CuMgZnTe3 [C2/m], (11-8) surface | r2SCAN+rVV10 | E_surf: 0.28 J m⁻²
Sc₂Nb₂C₃ [R-3m], He interstitial defect (Heᵢ) | r²SCAN | E_bind (single He interstitial): -1.85 eV | volume occupied by a single inserted He atom: 5.4 Å³ | net cell magnetic moment change ΔM for one added He atom: 0.00 μ_B
AlTaN₂ [P6₃mc] | r²SCAN | calculated minimum vertical gap between the valence and conduction bands: 1.17 eV
LaNiBH [P4/nmm] | r²SCAN | formation energy: -0.51 eV/atom
strontium peroxide [P2/c] | r2SCAN+U+rVV10 | magnetic moment: 0.00 μ_B/atom
lutetium oxyselenide [P-3m1] | r²SCAN | atomic volume: 16.2 Å³/atom
Ti4Ge2C3 [P-3m1] | r²SCAN | atomic volume: 12.5 Å³/atom
L11 NiCu | r²SCAN | modulus of rigidity: 81 GPa | Young's modulus E: 213 GPa [experimental value: Cu0.5Ni0.5 (alloy, Fm-3m): Young's modulus = 200 GPa (film, homogeneous annealed foil, (111) texture, in-plane, microtensile test)]